Formula & Symmetry & Method & Remark & Result \\
\hline
HgCdO$_2$(100) (C2/m) grown on SrSiO$_3$(10-1) (C2/c) & - & r²SCAN+rVV10 & - & work of separation 0.862 J/m²; shortest distance across 2.30 Å; interface dipole 0.0270 eV \\
Ba$_3$P$_2$O$_8$(0001) (R-3m) grown on Bi$_2$Te$_2$S(0001) (R-3m) & - & r²SCAN+rVV10 & - & work of separation 0.242 J/m²; shortest distance across 3.54 Å; interface dipole -0.266 eV \\
Co7NiSi16 & Fm-3m & r²SCAN & - & net magnetic moment 0.00 μB per atom \\
TiN(100) (Fm-3m) grown on Ca$_3$BiN(100) (Pm-3m) & - & r²SCAN+rVV10 & this method failed a lab check: work of separation & work of separation 1.18 J/m² \\
amorphous Ga$_{0.7}$Al$_{0.3}$O$_{1.5}$/4H-SiC & - & r²SCAN & a learned potential made the glass & insulator density 4.32 g/cm³; insulator's optical permittivity 3.11 \\
CoAl(111) (Pm-3m)/ZrO$_2$(111) (Fm-3m) & - & r²SCAN+rVV10 with HSE06 band edges & this method failed a lab check: a barrier's change between two metals on one substrate & electron barrier 1.58 eV; hole barrier 3.41 eV \\
La$_2$O$_3$(0001) (P-3m1) grown on SrN$_2$O$_6$(111) (Pa-3) & - & r²SCAN+rVV10 & - & work of separation 0.662 J/m²; shortest distance across 2.48 Å; interface dipole -1.85 eV \\
Sc$_3$InN(110) (Pm-3m) grown on Ba$_2$ZnAs$_2$(010) (Ibam) & - & r²SCAN+rVV10 & - & shortest distance across 2.65 Å; interface dipole 0.898 eV \\
1L-InOBr/1L-InSe & - & HSE06 with r²SCAN's spin-orbit shift & - & calculated lower sheet's gap 2.39 eV; calculated upper sheet's gap 3.65 eV \\
Ru(10-10) (P6$_3$/mmc) grown on CuGaSe$_2$(101) (I-42d) & - & r²SCAN+rVV10 & - & shortest distance across 2.43 Å; interface dipole -0.301 eV \\
1L-HfSe$_3$/1L-PtS$_2$ & - & HSE06 with r²SCAN's spin-orbit shift & - & calculated lower sheet's gap 2.62 eV; calculated upper sheet's gap 1.05 eV \\
InI(010) (Cmcm) grown on BaO(100) (Fm-3m) & - & r²SCAN+rVV10 & - & work of separation 0.482 J/m²; shortest distance across 2.18 Å; interface dipole 1.51 eV \\
Fm-3m Cu(110) on Fd-3m La2Hf2O7(110) & - & r²SCAN+rVV10 with HSE06 band edges & this method failed a lab check: a barrier's change between two metals on one substrate & electron barrier 2.18 eV; hole barrier 3.72 eV \\
CoSi$_2$(111) (Fm-3m)/AgGaTe$_2$(101) (I-42d) & - & r²SCAN+rVV10 with HSE06 band edges & this method failed a lab check: a barrier's change between two metals on one substrate & electron barrier 0.252 eV; hole barrier 0.806 eV \\
ZrGe$_2$ on top of Si(110) & - & r²SCAN & - & interface energy 0.657 J/m² \\
RuO$_2$(101) (P4$_2$/mnm) grown on LiRhO$_2$(0001) (R-3m) & - & r²SCAN+rVV10 & - & shortest distance across 1.84 Å; interface dipole 2.66 eV \\